First-principles data

Within r²SCAN, tin diffusing through bulk copper (remark: this method missed its lab check) is found to have a migration barrier of the pair of substitutional Sn and a vacancy on Cu sites of 0.86 eV.

the surface reaction AlH3* + CuCl* → AlH3Cl* + Cu* on an Al/Cu-terminated η2-CuAl(001) slab in the b < c < a axis setting was studied in harmonic transition-state theory on optB88-vdW//rev-vdW-DF2 (remark: the same calculation in rev-vdW-DF2 missed its lab check on barriers; a lower path, on which other bonds change too, may exist), where its log10 of the forward rate constant in s⁻¹ (200 °C, per site at unit coverages) equals 3.6, its log10 of the forward rate constant in s⁻¹ (300 °C, per site at unit coverages) equals 5.1, its log10 of the forward rate constant in s⁻¹ (400 °C, per site at unit coverages) equals 6.2 and its log10 of the backward rate constant in s⁻¹ (300 °C, per site at unit coverages) equals 5.9.

Ir(C2H4)2Cp adsorbed on Ir(111) precovered with 1.2 (Cp) per nm² (1.61 nm² cell) was studied in rev-vdW-DF2 (remark: this method missed its lab check on clean surfaces; it binds differently on the clean surface), where its change in adsorption energy from the clean surface (positive if weaker) equals 0.23 eV.

H replacing O in alpha-alumina in No. 167 (q = -2, S = 1/2, H displaced into an interstitial-vacancy-like configuration, defect density 1e20 cm⁻³, without electron-phonon scattering, isotropic average) was studied in PBEsol (partly with r2SCAN force constants) + T-matrix and Boltzmann transport (remark: the same calculation in r2SCAN missed its lab check on dopants that give free carriers; the defect's scattering is probably a little low; leaves out scattering by the defect's spin or reorientation), where its lattice thermal conductivity at 300 K (with only the defect's force-constant change) equals 22.4 W/(m K).

Within r2SCAN+rVV10, the reaction O-H* + (O)2Ta(NMe2)3* → (O)3Ta(NMe2)2* + HNMe2 (later ligand exchange; following O-H* + Ta(NMe2)5 → O-Ta(NMe2)4* + HNMe2 and then O-H* + O-Ta(NMe2)4* → (O)2Ta(NMe2)3* + HNMe2; the grafted Ta is bonded to two O of the surface) on amorphous SiO2 with 4.1 OH per nm² (1.45 nm² cell) (remark: this method missed its lab check on barriers; a higher saddle may lie on the way; one patch of a glass that a learned potential made) is found to have an activation barrier of 0.55 eV, a reverse barrier (from the adsorbed products) of 0.81 eV and an overall barrier (largest rise from any state to a later one, desorption included) of 0.83 eV.

Within harmonic transition-state theory on r2SCAN+rVV10//rev-vdW-DF2, the reaction HCOOH* + F* → HCOO* + HF* on Rh(111) precovered with 9.9 F per nm² (lateral cell area: 1.01 nm²) (remark: the same calculation in rev-vdW-DF2 missed its lab check on clean surfaces' barriers; an adsorbed state may be short-lived; only an estimate, as no saddle converged; the slab's lower magnetic state isn't used) is found to have a log10 of the backward rate constant in s⁻¹ (300 °C, per site at unit coverages) of 2.1.

Within HSE06 (relaxed in HSE06), interstitial H in amorphous In-Sn-Zn oxide (In:Sn:Zn = 3:1:2) (remark: a learned potential made the glass; not checked against measurements; the RPA puts such levels lower in energy; some of its traps are shallow in r2SCAN, and may ionise in a larger cell) is found to have a standard deviation over samples of the transition level (+1/-1, between each charge's most stable site) of 0.13 eV.

Within r²SCAN, one impact of a neutral 5 eV H atom on H-Si(100)(2×1) with one Si-H bond on each dimer atom (θ = 0°, impact point 0.1 Å from the uppermost Si atom, impact parameter 0.58 Å to an H at +1.4 Å and 0.10 Å to an Si at 0 Å relative to the top, Ts = 0 K, at the instant of maximum projectile force) (remark: not checked against measurements; one trajectory, not a mean) is found to have a potential energy (relative to the slab at rest and the projectile far away) of 2.54 eV.

Within rev-vdW-DF2 on r2SCAN+rVV10 geometries, one He atom in non-crystalline MgAl2O4 (at one cell's bottleneck, in a ring of 2 Al, 2 Mg and 4 O atoms, centred 1.87 Å from the nearest atom of the undisturbed glass, closest contact He to Al 2.05 Å) (remark: not checked against measurements; a learned potential made the glass) is found to have a barrier to permeation (highest point of the easiest path through the glass, relative to the free gas) of 1.26 eV and a barrier to diffusion (highest point of the easiest path through the glass, relative to the lowest site) of 1.17 eV.

Within HSE, an adatom of Au on free-standing monolayer BiOCl (remark: a shallow level, mostly set by the cell's size; depends on the cell's size; the same atoms are lower as another defect; one charge is never the lowest in HSE06 (negative U); such values missed their lab check) is found to have a transition level above valence band (+1/0) of 3.61 eV, a transition level below conduction band (+1/0) of 0.16 eV and a transition level relative to the vacuum level (+1/0) of -4.57 eV.

Within PBEsol on HSE06 geometries, O replacing N next to Si replacing Al in AlN (aluminum nitride) (charge +1, spin 1/2, about Cs symmetry, nucleus: Al with 1 O at 1.82 Å and 3 N at 1.86 to 1.89 Å, 3.35 Å from the atom with the most spin, mean of 2 alike) (remark: this charge is never the stable one) is found to have a quadrupole coupling eQVzz/h of ²⁷Al of 6.16 MHz and a net spin on the atom (in its Voronoi cell) of 0.011 electrons.

gaseous MoCp(OH)2 (name: (cyclopentadienyl)dihydroxomolybdenum) was studied in binary-encounter-Bethe (BEB) theory on G0W0 levels//ωB97X-D3(BJ) (remark: not checked against measurements; a ground state's spin is unsure), where its total electron-impact ionization cross section at 8 eV equals 0.560 Å², its total electron-impact ionization cross section at 10 eV equals 1.40 Å², its total electron-impact ionization cross section at 12 eV equals 2.69 Å², its total electron-impact ionization cross section at 15 eV equals 5.26 Å², its total electron-impact ionization cross section at 20 eV equals 9.88 Å² and its total electron-impact ionization cross section at 30 eV equals 16.4 Å².

Ir replacing Ti in rutile titanium dioxide in No. 136 (charge +3, spin 1, about D2h symmetry, nucleus: Ir with 6 O at 1.88 to 1.89 Å, part of the defect and with the most spin) was studied in HSE (remark: transition-metal guests' couplings missed their lab check; the ground state is unsure; much of the isotropic part may be the PAW potential's error; the PAW potential made test molecules' isotropic parts too large; the orbital term is left out, and may be large; the isotropic part lacks core polarization; in a test radical the isotropic part was over 25% off the all-electron value), where its principal ¹⁹³Ir hyperfine value (smallest in size) equals -57.0 MHz, its principal ¹⁹³Ir hyperfine value (middle in size) equals -80.9 MHz and its principal ¹⁹³Ir hyperfine value (largest in size) equals -84.7 MHz.

The ligand transfer F* + TiBr4 → Br* + TiFBr3, which hands Br to a top La atom (originally bonded to 9 F) on LaF3 (0001) surface (A = 1.33 nm² per surface cell) was studied in transition-state theory on ωB97M-V//r2SCAN+rVV10 (remark: r2SCAN+rVV10 missed its lab check on barriers; a higher saddle may lie on the way; other bonds change too; the products lie above the transition state; the saddle may be that of another motion), where its log10 of the rate constant of crossing the barrier in s⁻¹ (from the adsorbed state, 150 °C) equals 8.5, its log10 of the rate constant of crossing the barrier in s⁻¹ (from the adsorbed state, 250 °C) equals 9.2 and its log10 of the rate constant of crossing the barrier in s⁻¹ (from the adsorbed state, 350 °C) equals 9.7.

the reaction CH3OH* → CH3O* + H* on Ru(10-15) precovered with 1.8 acac per nm² (1.69 nm² cell, acac: acetylacetonate) was studied in harmonic transition-state theory on RPBE//rev-vdW-DF2 (remark: the barrier may be too high, as the path starts above the reactants' lowest state), where its log10 of the forward rate constant in s⁻¹ (200 °C) equals 5.7, its log10 of the forward rate constant in s⁻¹ (300 °C) equals 7.0, its log10 of the forward rate constant in s⁻¹ (400 °C) equals 8.0 and its log10 of the backward rate constant in s⁻¹ (300 °C, per site at unit coverages) equals 1.3.

Within r2SCAN+rVV10, bilayer of CdI2-type ZnCl2 on HfS2 with parallel layers in AbC/BcA stacking (bottom-up stacking notation, uppercase anions, strained into a commensurate 1×1 cell) (remark: not checked against measurements) is found to have an energy relative to AbC AbC stacking of 7.11 meV per unit cell, an interlayer spacing between the facing atomic planes of 3.132 Å, an electrostatic potential step (vacuum above minus below) of 45.7 mV, an interlayer shear mode of rigid layers of 14.3 cm-1, an interlayer breathing mode of rigid layers of 33.8 cm-1 and an electron transfer from the lower layer to the upper of -1.25 ×10¹² cm⁻².